Simulation summary

compound	space group	system	functional	remark	substitution energy [eV]
corundum-type In2O3	R-3c	Sc substituting for In, 1 in 16	r²SCAN	-	-4.9
CaNi4Ga8	C2/m	Pt substituting for Ni, 1 in 8	r²SCAN	-	-0.6
HfZr2SnSe8	P-3m1	vanadium substituting for tin, 1 out of 4	rMS-RPBEl	doubtful: it includes the strain energy of another functional's geometry	-0.4
Ca2PtPd3Si4	C222	Al substituting for Si (site 3 of 3), 1 in 12	HSE	-	-0.1
GaB2P3	Cm	As substituting for P (site 2 of 6), 1 in 12	HSE	doubtful: it includes the strain energy of another functional's geometry	0.5
In2GaTe2Se	C2	Cl substituting for Se, 1 in 5	HSE	-	-0.4
In2GaAlAs4	I-42m	Pb substituting for Ga, 1 in 5	PET-OMat-S (machine-learned potential)	-	1.1
Cd3AsI3	Pm	Sn substituting for As, 1 in 4	GGA-PBEsol	doubtful	1.4
InGa2	Fd-3m	Sn_Ga, 1 out of 16	GGA-PBEsol	doubtful	0.0
TiPd12Sn3	P4/mmm	Sb substituting for Sn (site 2 of 2), 1 in 6	r²SCAN	-	0.5
CrTiHfN3	Cm	Fe_Ti (site 1 of 2), 1 out of 6	r²SCAN	-	3.2
chalcopyrite cadmium silicon diarsenide	-	W_Cd, 1 out of 8	HSE	doubtful: it includes the strain energy of another functional's geometry	3.7